HSE06+D3(BJ) gives a W vacancy near the amorphous HfO$_2$/monolayer WS$_2$ interface (3.1 Å into the monolayer WS2 from interface 2, at a site bonded to 6 S) (remark: one site in one model; the carrier is trapped on other atoms nearby; this method missed its lab check) a vertical -2→-3 CTL above the VBM of 1L WS$_2$ of 2.06 eV, a relaxation energy after the vertical transition from charge -2 to -3 of 0.27 eV, a vertical -3→-2 CTL above the VBM of 1L WS$_2$ of 1.63 eV, a relaxation energy after the vertical transition from charge -3 to -2 of 0.16 eV and a total mass-weighted displacement, -2/-3 of 2.2 amu^½ Å.